* Co2ClF3 in R-3m: r²SCAN+U+rVV10 formation energy -1.8 eV per atom
* yttrium magnesium oxide Y2MgO4 in Pnma: r²SCAN density 4.47 g/cm³, cohesive energy 6.57 eV/atom
* barium manganese oxide Ba2Mn2O5 in P1: r²SCAN volume 15 Å³ per atom
* Fe-Co compound Fe2Co in P4/mmm: r²SCAN volume 11 Å³ per atom
* Co12Rh13H7 in R-3m: r²SCAN density 10.30 g/cm³, energy above competing phases 93 meV/atom, cohesive energy 4.43 eV/atom, states at Fermi level 0.70 per eV per atom
* CaB2O4(1 0 0) surface in P2_1: r²SCAN surface energy 0.8 J/m²
* U-Nb compound UNb3 in P2_1/m: r²SCAN density 11.63 g/cm³, energy above competing phases 14 meV/atom, cohesive energy 6.18 eV/atom, states at Fermi level 1.50 per eV per atom
* Cs3Ge8Bi in Imm2: r²SCANh calculated band gap 1.9 eV
* AgBi2Te4 in C2/m: r²SCAN+rVV10 density 7.78 g/cm³, energy above competing phases 17 meV/atom, cohesive energy 2.80 eV/atom, states at Fermi level 0.32 per eV per atom
* LiBi in Cmcm, no spin: optB86b-vdW calculated band gap 0.0 eV [lab value: LiBi (α, L1_0, P4/mmm): band gap = 0 eV (a metal, no gap)]
* iron cobalt boride FeCoB in Fmmm: PBEsol density 8.16 g/cm³, states at Fermi level 0.74 per eV per atom
* Mn2SiO5 in I4_1/a: r²SCAN formation energy -2.4 eV per atom
* GeAs2S5 in P2_1/c: r²SCAN+rVV10 density 3.24 g/cm³, energy above competing phases 18 meV/atom, cohesive energy 3.44 eV/atom
* potassium copper telluride K3Cu4Te4 in P6_3/mmc: HSE06+D3 formation energy -0.5 eV per atom
* HfTiO4 in I41/a: r²SCAN net magnetic moment 0.0 μB per atom
* Sc3Ti3Mn6Ge4Si2 in P-62m, double counting: fixed, bands: r2scan, kelvin: 600: r²SCAN+DMFT at 600 K with a fixed double counting magnetic ions' share of the states at the poorer edge of the gap by DMFT, taken as 0 if there is no gap or a wide band sets it 0.00 %